{"compound": "PtSe2Te2Zr", "space_group": "P3m1, trigonal", "system": "+0.75% uniaxial deformation along [11-20]", "method": "r2SCAN+D3(BJ)", "cell length a [Å]": 3.871, "cell length c [Å]": 11.87, "theoretical density [g/cm³]": 7.504, "average nearest-neighbour interatomic distance [Å]": 2.676, "shortest Se–neighbor distance in the first coordination shell [Å]": 2.571, "d_max from Se to its first coordination shell [Å]": 2.697}
{"compound": "AgAlCd2Te4", "space_group": "I-42m, tetragonal", "system": "(001) plane strained biaxially by +3%", "method": "HSE", "cell length a [Å]": 6.671, "cell length c [Å]": 12.10, "theoretical density [g/cm³]": 5.366, "average nearest-neighbour interatomic distance [Å]": 2.723, "shortest Cd–neighbor distance in the first coordination shell [Å]": 2.855, "d_max from Cd to its first coordination shell [Å]": 2.855}
{"compound": "HfSSe", "space_group": "P3m1, trigonal", "system": "(0001) plane strained biaxially by -0.8%", "method": "r2SCAN+D3(BJ)", "cell length a [Å]": 3.661, "cell length c [Å]": 18.20, "theoretical density [g/cm³]": 6.830, "average nearest-neighbour interatomic distance [Å]": 2.590, "shortest Se–neighbor distance in the first coordination shell [Å]": 2.648, "d_max from Se to its first coordination shell [Å]": 2.661}
{"compound": "CdSSe5Zn5", "space_group": "Cm, monoclinic", "method": "GGA-PBEsol", "cell length a [Å]": 14.86, "lattice constant b [Å]": 3.987, "cell length c [Å]": 9.546, "theoretical density [g/cm³]": 5.283, "average nearest-neighbour interatomic distance [Å]": 2.415, "β (conventional cell) [°]": 105.7}
{"compound": "Nb2Au", "space_group": "P4/nmm", "method": "r²SCAN", "cell length a [Å]": 3.378, "cell length c [Å]": 9.370, "theoretical density [g/cm³]": 11.89, "average nearest-neighbour interatomic distance [Å]": 2.834}
{"compound": "BeCu2S3SeSn", "space_group": "P1, triclinic", "system": "pressurized to 20 GPa", "method": "HSE", "cell length a [Å]": 5.065, "lattice constant b [Å]": 5.122, "cell length c [Å]": 6.116, "theoretical density [g/cm³]": 5.531, "average nearest-neighbour interatomic distance [Å]": 2.090, "shortest S–neighbor distance in the first coordination shell [Å]": 1.982}
{"compound": "BaCuIrNi", "space_group": "R3m, rhombohedral", "system": "(0001) plane strained biaxially by -0.8%", "method": "r²SCAN", "cell length a [Å]": 4.203, "cell length c [Å]": 16.25, "theoretical density [g/cm³]": 9.057, "average nearest-neighbour interatomic distance [Å]": 2.575, "shortest Ni–neighbor distance in the first coordination shell [Å]": 2.432, "d_max from Ni to its first coordination shell [Å]": 2.494}
{"compound": "LaSc2Zn", "space_group": "P4/mmm", "method": "r²SCAN", "cell length a [Å]": 3.377, "cell length c [Å]": 8.681, "theoretical density [g/cm³]": 4.934, "average nearest-neighbour interatomic distance [Å]": 3.011}